First-principles data

Q: What does r2SCAN+rVV10 give for ThP₂O₇ (space group P2₁/m, #11)?
A: The volume is 16.8 Å³ per atom.

Task: estimate the hybrid DFT (HSE06) result for Rb3MoBr6 (space group R-3c).
Answer: computed least direct gap 3.68 eV

Q: What does DFT (PBE) give for AgHgF₈ (space group Imm2, #44)?
A: The volume is 19.2 Å³ per atom.

Task: estimate the DFT (r2SCAN) result for Os₂SbS₃ (space group C2/m, #12).
Answer: density 9.49 g/cm³, energy above competing phases 70 meV/atom, cohesive energy 4.95 eV/atom and states at Fermi level 0.08 per eV per atom